crystal & functional & remark & refractive index at 1550 nm \\
\hline
amorphous As21In17Ag5Se57 & r²SCAN with HSE06's shift & a learned potential made the glass & 2.990 \\